DFT results

tetragonal Mg₂ZrTiO₆ (space group P4/mmm) was studied in GGA-PBE, where its electron band mass equals 0.27 m₀.
Within r²SCAN, orthorhombic Ga₃PAs₂ (space group Imm2) is found to have a calculated Eg^dir of 1.363 eV.
tetragonal HfZrSiGeO₈ (space group I4̄) (+3.38% [110]/[001] shear strain) was studied in PBE0@PBE, where its calculated Eg^dir equals 7.008 eV.
Within DFT-LDA, monoclinic PdPtCo₂O₄ (space group C2/m) (+2% (010) biaxial strain, out-of-plane dimension fixed) is found to have a density of electronic states g(E) within roughly 0.2 eV on either side of the Fermi level of 0.208 states/eV per atom and a ⟨σ∥⟩ (tension positive) of 12.96 GPa.
Within GGA-PBEsol, anatase-type SnO₂ (space group I4₁/amd) (-1% strain applied along the [110] axis) is found to have a calculated Eg^dir of 1.825 eV. Measurements on unstrained SnO2 (P42/mnm) find a band gap of 3.6 eV (bulk).
cubic Ag₂CoSn (space group Fm3̄m) was studied in DFT-LDA, where its total magnetic moment per atom equals 0.39 Bohr magnetons per atom.
Within r²SCAN, triclinic ordered Hf₀.₇₅Zr₀.₂₅O₂ (space group P1) (ε_biax = -0.75% in the (001) plane) is found to have a maximum distance from Hf to its first-shell neighbors of 2.232 Å and a (001) out-of-plane strain of 0.504 %.
Within GGA-PBE, orthorhombic MnFePtNi (space group Pmmm) (remark: doubtful: it includes the strain energy of another functional's geometry) is found to have a ΔEf of -0.21 eV/atom.